Calculated properties

rev-vdW-DF2 predicts that GeO₂ (P3̄m1, trigonal) has a lowest ω_opt(Γ) (< 0 if imaginary) of 414.2 cm-1.

MACE-MPA-0 (machine-learned potential) gives ZnHf₄N₂S (P6̄m2, hexagonal) an E_f of -1.27 eV/atom.

DFT (PBEsol) gives intermetallic TiTaAl₄ (Amm2, orthorhombic) a ρ(300 K) of 16.5 uOhm cm.

hybrid DFT (HSE06) predicts that CdHg₅Te₆ (cadmium mercury telluride) (P3m1, trigonal) (+0.8% uniaxial strain along [0001]) has an E_strained − E_unstrained of 0.377 meV/atom and a uniaxial normal stress (compression negative) of 0.430 GPa.

DFT (r2SCAN) gives intermetallic LaGa₃Al₂ (P3̄m1, trigonal) (remark: doubtful) a Drude ħω_p (ab-plane component) of 6.047 eV and a mean ρ_0 × λ over crystal directions of 17.52 10⁻¹⁶ Ω m².

SG4 predicts that intermetallic Zr₂InZn₆ (P6/mmm, hexagonal) has an E_f of -0.18 eV/atom.

DFT (r2SCAN) predicts that Ba3SrO3 (R3m) has a harmonic average of the effective mass of holes over crystal directions of 0.794 m_0, a maximum zone-centre phonon frequency ω_max of the modelled cell of 342.2 cm-1 and an E_mix (ref. Ba₄O₃ and Sr₄O₃, both P4̄3m) of 6.239 meV/atom.

DFT (PBEsol) predicts that Ta4CN3 (P2/m) has an incompressibility of 357 GPa.

DFT (PBEsol) predicts that B2 AlIr (Pm3̄m, cubic) (+1.5% biaxial strain in the (110) plane) has a cell volume per atom of 13.6 Å³ per atom.

DFT (r2SCAN) predicts that Cd₄SSe₂Te (Cmmm, orthorhombic) has a lowest ω_opt(Γ) (< 0 if imaginary) of -50.66 cm-1.

DFT (r2SCAN) predicts that NbMo (Amm2) has a density of states within about 0.2 eV of the Fermi energy of 0.644 states/eV per atom.

hybrid DFT (HSE06) gives intermetallic FeAu₂Cu (P4/mmm, tetragonal) a lowest ω_opt(Γ) (< 0 if imaginary) of 29.90 cm-1.